Computed values

reaction ScCp3* + H* → ScCp2* + CpH* on Al/Sc-terminated Al3Sc(111) by rev-vdW-DF2 (remark: this method missed its lab check; only an estimate, as no saddle converged) → barrier height from the separately adsorbed reactants 1.78 eV
reaction Ru(Me-amd)2(CO)2* + O* → Ru(CH3NC(CH2)NCH3)(Me-amd)(CO)2* + OH* on Ru(10-11), Me-amd: N,N'-dimethylacetamidinate by optB88-vdW//rev-vdW-DF2 (remark: the same calculation in rev-vdW-DF2 missed its lab check; the barrier may be too low, as DFT didn't follow the whole path) → barrier height from the separately adsorbed reactants 1.11 eV
the reaction CH2C(O)O* + O* → CHC(O)O* + OH* on Ir(111) by RPBE//rev-vdW-DF2 → barrier height from the separately adsorbed reactants 1.59 eV
elementary step Ir(CH2CHCH2)* + H* ⟶ Ir* + CH3CHCH2* on Al/Ir-terminated IrAl(110) by RPBE//rev-vdW-DF2 (remark: a much lower path may exist) → barrier height from the separately adsorbed reactants 1.65 eV
elementary step *Al(CH3)2 + *MoO2Cl2 → *Al(CH3)2Cl + *MoO2Cl on the Mo(111) surface by rev-vdW-DF2 (remark: this method missed its lab check; a lower minimum lies just before the saddle; the top lies below the separated reactants or products) → barrier height from the separately adsorbed reactants -0.04 eV
reaction CH3C(CH)O* + O* → CH3C(C)O* + OH* on the Cu(111) surface by rev-vdW-DF2 (remark: this method missed its lab check) → barrier height from the separately adsorbed reactants 1.23 eV
surface reaction AlH3Cl* + TiCl3* ⟶ TiHCl3* + AlH2Cl* on the Al-terminated Al3Ti(110) slab by RPBE//rev-vdW-DF2 (remark: the saddle is only one stage's, and another may be higher; DFT didn't follow the whole path) → barrier height from the separately adsorbed reactants 0.71 eV
SiH4* + F* -> SiH3* + HF* step on the Si-terminated tetragonal MoSi2(112) slab by RPBE//rev-vdW-DF2 → barrier height from the separately adsorbed reactants 2.05 eV
reaction Ni(Me-amd)* + H* → Ni* + HMe-amd* on Al/Ni-terminated NiAl(110), HMe-amd: N,N'-dimethylacetamidine, Me-amd: N,N'-dimethylacetamidinate by r2SCAN+rVV10//rev-vdW-DF2 (remark: the same calculation in rev-vdW-DF2 missed its lab check; the saddle is only one stage's, and another may be higher; DFT didn't follow the whole path) → barrier height from the separately adsorbed reactants 1.25 eV
TaNI4* + H* → TaNI3* + HI* on the N-terminated ε-TaN(10-11) surface by rev-vdW-DF2 (remark: this method missed its lab check; only an estimate, as no saddle converged) → barrier height from the separately adsorbed reactants 2.48 eV
conversion of adsorbed Co(tmeda)Cl2 and adsorbed AlH3 to adsorbed Co(tmeda)Cl and adsorbed AlH3Cl on the Al/Co termination of CoAl(110), tmeda: tetramethylethylenediamine by RPBE//rev-vdW-DF2 (remark: may include the slab's own magnetism; only an estimate, as no saddle converged; further bonds break past the saddle) → barrier height from the separately adsorbed reactants 0.22 eV
HI* + O* → OH* + I* on an Si-terminated NiSi2(111) slab by optB88-vdW//rev-vdW-DF2 (remark: the same calculation in rev-vdW-DF2 missed its lab check; the path may rise further; only an estimate, as no saddle converged) → barrier height from the separately adsorbed reactants 0.08 eV
the reaction H2* + Cl* → HCl* + H* on Al/Rh-terminated RhAl(110) by r2SCAN+rVV10//rev-vdW-DF2 (remark: the same calculation in rev-vdW-DF2 missed its lab check) → barrier height from the separately adsorbed reactants 1.51 eV
Co(CH2CHCH2)* + H* -> Co* + CH3CHCH2* on cobalt(0001) by r2SCAN+rVV10//rev-vdW-DF2 (remark: the same calculation in rev-vdW-DF2 missed its lab check) → barrier height from the separately adsorbed reactants 1.14 eV
step NH(ad) + O(ad) → OH(ad) + N(ad) on the Si termination of PtSi(011) (axis convention b < a < c) by RPBE//rev-vdW-DF2 (remark: the surface itself rearranges; the barrier may be too low, as DFT didn't follow the whole path) → barrier height from the separately adsorbed reactants 1.16 eV
the reaction Al(N(CH3)2)2* + RuCl2(CO)3* → Al(N(CH3)2)2Cl* + RuCl(CO)3* on Al-terminated RuAl(100) by r2SCAN+rVV10//rev-vdW-DF2 (remark: the same calculation in rev-vdW-DF2 missed its lab check; close to its periodic image, so may depend on the cell's size; a lower path, on which other bonds change too, may exist; a lower minimum lies just before the saddle) → barrier height from the separately adsorbed reactants 0.13 eV
reaction Ti(C2H5)CpCl2* + H* → TiCpCl2* + C2H6* on Al-terminated γ-TiAl(110) by optB88-vdW//rev-vdW-DF2 (remark: the same calculation in rev-vdW-DF2 missed its lab check; the barrier may be far too high, as the path may not begin at the reactant's lowest pose) → barrier height from the separately adsorbed reactants 1.33 eV
HI* + O* → OH* + I* on an Si-terminated tetragonal-phase WSi2(112) slab by rev-vdW-DF2 (remark: this method missed its lab check; the surface itself rearranges; the top lies below the separated reactants or products) → barrier height from the separately adsorbed reactants -0.02 eV
reaction TiF4* + Si* → TiF3* + SiF* on Si-terminated C49-TiSi2(021) (axes a < c < b) by RPBE//rev-vdW-DF2 (remark: DFT didn't follow the whole path) → barrier height from the separately adsorbed reactants 0.75 eV
the reaction acac* + N2H4* → Hacac* + NH2NH* on Rh(111), Hacac: acetylacetone (enol), acac: acetylacetonate by RPBE//rev-vdW-DF2 (remark: a lower minimum lies just before the saddle) → barrier height from the separately adsorbed reactants 0.37 eV
*Al(CH3)2Cl + *CuI → *Al(CH3)2ClI + *Cu on Al-terminated θ-phase CuAl2(001) by optB88-vdW//rev-vdW-DF2 (remark: the same calculation in rev-vdW-DF2 missed its lab check; only an estimate, as no saddle converged) → barrier height from the separately adsorbed reactants 0.68 eV
reaction CoCp(CO)2* + H* → Co(CO)2* + CpH* on Si-terminated CoSi2(111) by r2SCAN+rVV10//rev-vdW-DF2 (remark: the same calculation in rev-vdW-DF2 missed its lab check; DFT didn't follow the whole path) → barrier height from the separately adsorbed reactants 1.57 eV
reaction RuF5* + Si* → RuF4* + SiF* on Ru/Si-terminated CsCl-type RuSi(110) by rev-vdW-DF2 (remark: this method missed its lab check; the barrier may be too low, as DFT didn't follow the whole path) → barrier height from the separately adsorbed reactants 0.61 eV
surface reaction TaBr5* + SiI3* ⟶ TaBr4* + SiBrI3* on the Si-terminated TaSi2(10-12) slab by r2SCAN+rVV10//rev-vdW-DF2 (remark: the same calculation in rev-vdW-DF2 missed its lab check; the barrier may be far too high, as the path may not begin at the reactant's lowest pose; only an estimate, as no saddle converged) → barrier height from the separately adsorbed reactants 1.06 eV